crystal; space group; functional; photon energy at which transitions between bands give an ε2 of 1 for the best-conducting or the mean polarisation [eV]
CaGeB; P-6m2; r2SCAN, for the best-conducting or the mean polarisation; 1.04